DFT results

compound & space group & case & method & remark & result \\
\hline
Ga5Sb2AsSe3 & Pmm2 & - & r2SCAN & - & energy of formation -0.45 eV per atom \\
ZrTi2VS8 & P-1 & neutral S vacancy (site 3 of 4), 36-atom cell & r2SCAN & - & mean outward shift of the defect site's first shell of neighbours 0.294 Å; largest shift of a host atom 0.331 Å \\
Sc4GaC2Bi & P-6m2 & (11-20) surface, 5.0 Å film & LDA & - & work function 3.79 eV \\
intermetallic Mg2LaZn3 & P6/mmm & Cu substitutional on Mg, 1 in 12 & r2SCAN+SOC & - & density of states within about 0.4 eV of the Fermi level 0.421 states/eV per atom \\
Rb2MgHF3 & Immm & (100) surface plane, 4.0 Å film & MS0 & - & electron affinity 0.49 eV \\
intermetallic AgZnGa & - & (11-20) film, about 9 Å thick, with Li for the outermost Ag & r2SCAN & - & work function 3.73 eV \\
magnesium cadmium telluride (Mg2CdTe3) & Cc & (010) surface plane, 20.5 Å film & PBEsol & - & ionization potential 5.71 eV \\
indium(III) phosphate & I-4 & - & BEEF-vdW & doubtful: it includes the strain energy of another functional's geometry & energy of formation -1.98 eV per atom \\
Nb3Cr3C & Fd-3m & V substituting for Cr (6-fold site), 1 in 12 & MACE-MPA-0 (machine-learned potential) & - & substitution energy 0.02 eV \\
TiV2WN2 & Imm2 & (010) surface, 4.2 Å film & PBEsol+DMFT & - & largest lasting moment of a d shell in the paramagnet 0.281 μB; largest instantaneous moment of a d shell 1.854 μB; mass enhancement of the quasiparticles 1.301 \\
YPd2Sn & - & (110) film, about 7 Å thick, with Rh for the outermost Pd & TASK & - & work function 3.29 eV \\
intermetallic YRhPdZn & F-43m & (110) surface plane, 9.1 Å film & HSE06 & doubtful & density of states within about 0.2 eV of the Fermi level 0.385 states/eV per atom \\
Na10Pd5S9O & Cm & close pair & PBEsol & doubtful: the reference from which the result counts may be unsound & interaction energy of the pair (negative for attraction) -0.311 eV \\
Zr2ZnAl & Amm2 & - & r2SCAN+rVV10+SOC & - & density of states within about 0.2 eV of the Fermi level 0.952 states/eV per atom; mean Fermi velocity 3.364 10⁵ m/s \\
SrCu2AsSb & P4/nmm & (100) surface plane, 8.8 Å film & r2SCAN & - & work function 4.13 eV \\
intermetallic BaPtZnIn & R3m & Al substitutional on Pt, 1 in 8 & r2SCAN & - & substitution energy 1.46 eV \\